magnesium mercury sulfide (MgHgS$_{2}$) (Cm, no. 8) was studied in GLLB-SC (remark: doubtful), where its m$_{h}$* (harmonic average over directions) equals 1.294 m_0. francium potassium bromide (FrK$_{3}$Br$_{4}$) (Cmmm, no. 65) was studied in r²SCAN (remark: doubtful), where its m$_{h}$* (harmonic average over directions) equals 1.467 m_0. Al$_{4}$In$_{2}$P$_{5}$Sb (P3m1, no. 156) was studied in PBEsol+D3(BJ), where its m$_{h}$* (harmonic average over directions) equals 0.272 m_0. Al$_{2}$B$_{6}$N$_{5}$P$_{3}$ (P3m1, no. 156) was studied in MS2, where its m$_{h}$* (harmonic average over directions) equals 0.404 m_0. MgSnS3 (Pnma) was studied in r²SCAN, where its m$_{h}$* (harmonic average over directions) equals 0.486 m_0. BaPbF2Br2 (P4mm) was studied in revTPSS (remark: doubtful), where its m$_{h}$* (harmonic average over directions) equals 1.887 m_0. Within GGA-PBEsol, silver indium gallium sulfide (Ag$_{3}$InGa$_{2}$S$_{6}$) (C2/m, no. 12) (remark: doubtful: it relaxed to a cell whose proportions differ from the given one's by over 8%) is found to have a m$_{h}$* (harmonic average over directions) of 0.590 m_0, a Hill-averaged shear modulus G$_{H}$ of 14.44 GPa, a VRH Young's modulus of 40.48 GPa, a max. Γ phonon freq. (computed cell) of 393.8 cm-1, a ΔH$_{mix}$ relative to AgGaS$_{2}$ (R$\bar{3}$m) and AgInS$_{2}$ (R$\bar{3}$m) of 6.108 meV per atom and a Poisson's ratio from the Hill-averaged bulk and shear moduli of 0.402. Cl$_{4}$SeW (P$\bar{1}$, no. 2) was studied in r²SCAN+D3(BJ)-ATM (remark: doubtful), where its m$_{h}$* (harmonic average over directions) equals 2.103 m_0.